Computed values

Formula; Space group; System; Method; Result
Ta35MoN18; Cm; (201) surface; DFT-r2SCAN; specific surface energy 2.9 J m⁻²
Ti3Ru6AlSi2; C2/m; (110) surface; DFT-r2SCAN; specific surface energy 2.9 J m⁻²
alpha-LaS2; -; -; rev-vdW-DF2; net spin moment 0.0 μB per atom
Cs2Hg3C22; Cmcm; -; DFT-r2SCAN; net spin moment 0.0 μB per atom